DFT results

According to r2SCAN+rVV10, Pm-3m CoAl(110) on Fm-3m HfN(100), fit 2 has a work of separation of 2.70 J/m², a shortest distance across of 2.05 Å and a contact potential of 2.80 eV. According to r2SCAN+rVV10, P-4m2 InGaAs2(100) [zincblende (110)] on P42/mnm TiO2(110) has a work of separation of 0.346 J/m², a shortest distance across of 1.79 Å and an interface dipole of -0.770 eV. At the r2SCAN+rVV10 level, Fd-3m Pd13Te3(111) on Fd-3m TiW(111) [bcc (111)] shows a work of separation of 5.70 J/m², a shortest distance across of 2.60 Å and a contact potential of 1.32 eV. According to r2SCAN+rVV10, Pm-3m MgAg(100) on Fm-3m CaO(100) (remark: this method failed a lab check: work of separation) has a work of separation of 1.47 J/m².